DFT results

Crystal & Space group & Functional & Remark & Formation energy from the elements [eV/atom] & lab value \\
\hline
orthorhombic PdCr$_2$C$_2$ & Immm, No. 71 & PBE & - & 0.3 & - \\
alpha-SnO & P4/nmm, No. 129 & SevenNet-0 (machine-learned potential) & doubtful: it includes the strain energy of another functional's geometry & -1.3 & formation enthalpy -68.4 kcal/mol, or -1.48 eV/atom (single crystal, 298 K) \\
Mg3Zn4O7 & R3m & SevenNet-l3i5 (machine-learned potential) & - & -1.9 & - \\
trigonal CdGeN$_2$ & P3m1, No. 156 & MACE-MPA-0 (machine-learned potential) & - & 0.2 & - \\
BiInN2 & P4/mmm & PET-MAD-S 1.6 (machine-learned potential) & - & 0.5 & - \\
Ge3Se2O4 & C2 & MACE-MPA-0 (machine-learned potential) & - & -1.1 & - \\
orthorhombic CuAlF$_4$ & Cmmm, No. 65 & PW91 & doubtful: it includes the strain energy of another functional's geometry & -2.6 & - \\
BN & Fm-3m & SevenNet-l3i5 (machine-learned potential) & doubtful: it includes the strain energy of another functional's geometry & 0.9 & BN (c-BN (cubic)): formation enthalpy -266.8 kJ/mol (298 K, fluorine bomb calorimetry) \\
monoclinic ordered LuGa$_{0.5}$Al$_{0.5}$O$_3$ & Cm, No. 8 & PBEsol & - & -2.9 & - \\
trigonal Al$_2$Ge$_2$Se$_2$S$_3$ & P3m1, No. 156 & PET-OMat-S (machine-learned potential) & doubtful: it includes the strain energy of another functional's geometry & -0.6 & - \\
HfO$_{6}$RuSr$_{2}$ & I4/m & optB86b-vdW & doubtful: it includes the strain energy of another functional's geometry & -2.8 & - \\
GaGe$_{2}$ScSe$_{5}$ & P3m1 & LDA & doubtful: it includes the strain energy of another functional's geometry & -0.7 & - \\
tetragonal Tb$_5$FeSb$_9$ & P4/n, No. 85 & PBE & - & -0.6 & - \\
orthorhombic NbVSe$_4$ & Cmmm, No. 65 & LDA & not the ground state; doubtful: it includes the strain energy of another functional's geometry & -0.6 & - \\
hexagonal Pd$_2$Ge & P6$_3$/mmc, No. 194 & LAK & doubtful: it includes the strain energy of another functional's geometry & -0.3 & - \\
alpha-quartz SiO2 & P3221 & PBE+D3 & doubtful: it includes the strain energy of another functional's geometry & -2.8 & formation enthalpy -910.4 kJ/mol, or -3.145 eV/atom (α-quartz, single crystal, 298 K) \\
SrAg2As2 & P4/nmm & PBE & doubtful: it includes the strain energy of another functional's geometry & -0.4 & - \\
orthorhombic BaH$_2$ & - & SevenNet-l3i5+D3(BJ) (machine-learned potential) & - & -0.6 & formation enthalpy -40.9 kcal/mol, or -0.591 eV/atom (298 K) \\
orthorhombic LiScSe$_2$ & Imma, No. 74 & WC & doubtful: it includes the strain energy of another functional's geometry & -1.6 & - \\
CuAu-I-type GaAs$_{0.5}$Sb$_{0.5}$ & - & r²SCAN & - & -0.3 & - \\
monoclinic ReSTe & Pm, No. 6 & PET-OMAD-S (machine-learned potential) & doubtful: it includes the strain energy of another functional's geometry & -0.1 & - \\
rhombohedral LaYAl$_2$O$_6$ & R32, No. 155 & AM05 & doubtful: it includes the strain energy of another functional's geometry & -3.2 & - \\
C14 TiCr$_2$ & - & rVV10 & doubtful: it includes the strain energy of another functional's geometry & -0.1 & - \\
tetragonal CdSnO$_2$ & P4mm, No. 99 & r2SCAN+rVV10 & - & -1.2 & - \\